With DFT-r2SCAN, we obtain for FeCo₃Ga₂(1 0 1) surface (P4/mmm, tetragonal) (10.8 Å film) a work function Φ of 4.26 eV.

Calculations on Ti₂Mn₃PdCd₂ (Fmmm, orthorhombic) with PBEsol+DMFT yield a maximum PM-phase persistent d-shell moment of 2.210 μ_B and a largest instantaneous d-electron local moment of 2.824 μ_B.

Calculations on CrRh₂(0 1 0) surface (Cmcm, orthorhombic) (20.5 Å film) with HSE12s yield a calculated band gap Eg of 0.00 eV.

With DFT-PBEsol, we obtain for Mn₃FeCoPd₂Ni (C2/m, monoclinic) an incompressibility of 169 GPa.